Computed values

- La-Pd-Sn compound La₄PdSn₃ (space group Pmm2, no. 25): HSE03 D(E) averaged from about 0.4 eV below to about 0.4 eV above E_F 0.727 states/eV per atom
- tin silicide Sn₃Si₄ (space group C2/m, no. 12), neutral Si monovacancy (V_Si) (site 2 of 4), 42-atom host supercell: PBEsol D(E) averaged from about 0.4 eV below to about 0.4 eV above E_F 0.155 states/eV per atom